[HSE06+SOC] triclinic RbZnBP2O8 (P-1), holes (remark: The holes are so heavy that they may hop rather than move in bands, which the calculation assumes): Seebeck coefficient at 900 K and a carrier concentration of 1e+18 cm⁻³ = 889 uV/K, Seebeck coefficient at 900 K and a carrier concentration of 1e+19 cm⁻³ = 691 uV/K, Seebeck coefficient at 900 K and a carrier concentration of 1e+20 cm⁻³ = 492 uV/K, Seebeck coefficient at 900 K and a carrier concentration of 1e+21 cm⁻³ = 295 uV/K
[HSE06+SOC] orthorhombic SrLaAgSe2S (Cmcm), holes: Seebeck coefficient at 900 K and a carrier concentration of 1e+18 cm⁻³ = 702 uV/K, Seebeck coefficient at 900 K and a carrier concentration of 1e+19 cm⁻³ = 504 uV/K, Seebeck coefficient at 900 K and a carrier concentration of 1e+20 cm⁻³ = 310 uV/K, Seebeck coefficient at 900 K and a carrier concentration of 1e+21 cm⁻³ = 146 uV/K
[r²SCAN+SOC] triclinic C14H26CdN2O12 (P-1), electrons (remark: The electrons are so heavy that they may hop rather than move in bands, which the calculation assumes): Seebeck coefficient at 900 K and a carrier concentration of 1e+18 cm⁻³ = -727 uV/K, Seebeck coefficient at 900 K and a carrier concentration of 1e+19 cm⁻³ = -529 uV/K, Seebeck coefficient at 900 K and a carrier concentration of 1e+20 cm⁻³ = -329 uV/K, Seebeck coefficient at 900 K and a carrier concentration of 1e+21 cm⁻³ = -112 uV/K
[r²SCAN+SOC] marcasite-type FeSe2 (Pnnm), holes (remark: The undoped crystal's own electrons and holes change the coefficient by 10 μV/K or more up to 10¹⁸ per cm³ at 600 K and up to 10¹⁹ at 900 K, and the second set's often at heavier doping and lower temperature too. Those values hang on the gap, and on giving electrons and holes the same relaxation time. r2SCAN usually makes a gap too narrow): Seebeck coefficient at 900 K and a carrier concentration of 1e+18 cm⁻³ = 3 uV/K, Seebeck coefficient at 900 K and a carrier concentration of 1e+19 cm⁻³ = 377 uV/K, Seebeck coefficient at 900 K and a carrier concentration of 1e+20 cm⁻³ = 379 uV/K, Seebeck coefficient at 900 K and a carrier concentration of 1e+21 cm⁻³ = 214 uV/K